Calculated properties

With r²SCAN+rVV10, we obtain for the reaction O-H* + Ru(EtCp)2 → O-Ru(EtCp)* + EtCpH (Ru(EtCp)2 = bis(ethylcyclopentadienyl)ruthenium) at a full inhibitor layer of methanesulfonic acid (bound by MeSO3H + OH* → CH3SO3* + H2O; 3.4 per nm²) on amorphous SiO2 with 4.1 OH per nm² (1.45 nm² cell) (remark: not checked against measurements; a spectator ligand has slipped on or left its metal; one patch of a glass that a learned potential made; the slab has a lower form) a saddle-point energy relative to the isolated reactants of 2.86 eV, an activation barrier from the adsorbed state of 3.64 eV and an energy change of reaction from isolated reactants to adsorbed products of 2.81 eV.